Formula, Space group, Functional, Remark, Result
C₁₂H₁₂CoN₈, P2₁/c, r²SCAN+rVV10, -, shear elastic modulus 12.2 GPa; tensile modulus 31.8 GPa; Poisson's ratio σ 0.30; crystal density 1.82 g/cc; bulk modulus (K) 19.8 GPa; universal anisotropy 3.3
NiMgCa₂Sr, P4/mmm, r2SCAN, -, plasma energy 3.27 eV; rms electron group velocity at E_F 4.77 ×10⁵ m/s; resistivity–mean free path product (ρλ) 23.5 ×10⁻¹⁶ Ω m²; min. plasma freq. 3.17 eV; maximum plasma energy ħω_p 3.45 eV; electrical resistivity times electron mean free path (ρ·λ) for transport along the best axis 21.3 ×10⁻¹⁶ Ω m²
C15 Rh₂Ca, -, r2SCAN, -, interband part of Im ε(ω) at a photon energy of 0.5 eV 61; interband part of Im ε(ω) at a photon energy of 0.75 eV 45; interband part of Im ε(ω) at a photon energy of 1 eV 53; interband part of Im ε(ω) at a photon energy of 1.25 eV 61; interband part of Im ε(ω) at a photon energy of 1.5 eV 44; interband part of Im ε(ω) at a photon energy of 2 eV 18
Al₉Rh₂La, I4₁/amd, r2SCAN, "metallic, and in good metals electrons carry most of the heat", "ratio of bulk modulus to shear modulus 2.03; longitudinal wave velocity 6.22 km/s; shear wave velocity 3.39 km/s; average sound velocity 3.78 km/s; Θ_D 440 K; κ_ph,min 1.1 W/mK"